DFT results

Q: What does DFT-HSE06 give for tetragonal AcZnAsO in P4/nmm, no. 129?
A: The volume per atom is 20.4 Å^3/atom.

Q: What does DFT-PBEsol give for orthorhombic ordered Hg0.5Zn0.5S in Pna21, no. 33?
A: The volume per atom is 22.0 Å^3/atom.

Task: estimate the EAM (force field) result for tetragonal Fe3Co2Pd in P4/mmm, no. 123 (remark: doubtful: it relaxed to a cell whose proportions differ from the given one's by over 8%).
Answer: volume per atom 11.9 Å^3/atom

Task: estimate the PET-OMat-S (machine-learned potential) result for CaO2 in Pna21.
Answer: volume per atom 12.9 Å^3/atom

Q: What does DFT-PBEsol give for tetragonal Mn2IrCo2PdGa2 in P-4m2, no. 115?
A: The volume per atom is 12.6 Å^3/atom.

Task: estimate the SevenNet-l3i5 (machine-learned potential) result for orthorhombic Ni2HfSi in Pmma, no. 51.
Answer: volume per atom 13.5 Å^3/atom

Task: estimate the DFT-HSE06 result for monoclinic RuCu8 in C2/m, no. 12 (remark: doubtful: a missing or small moment may come from starting with too little spin, or none).
Answer: volume per atom 12.2 Å^3/atom

Task: estimate the DFT-PBEsol result for monoclinic Ti4C3As in C2/m, no. 12.
Answer: volume per atom 11.5 Å^3/atom

Q: What does PET-OMat-S (machine-learned potential) give for monoclinic Ag2Al in P21/m, no. 11?
A: The volume per atom is 17.0 Å^3/atom.

Task: estimate the LDA+U result for U2SO3Cl4 in R3m.
Answer: volume per atom 20.8 Å^3/atom

Q: What does PET-OMat-S (machine-learned potential) give for monoclinic Mg6STe5 in C2/m, no. 12?
A: The volume per atom is 25.2 Å^3/atom.

Q: What does rev-vdW-DF2 give for monoclinic Mo4Se2STe5 in Cm, no. 8?
A: The volume per atom is 23.4 Å^3/atom.